Calculated properties

| crystal | space group | theory | phonon-limited resistivity at 300 K [μΩ cm] |
|---|---|---|---|
| NbMoSi₄ | P4/mmm, no. 123 | r2SCAN | 18 |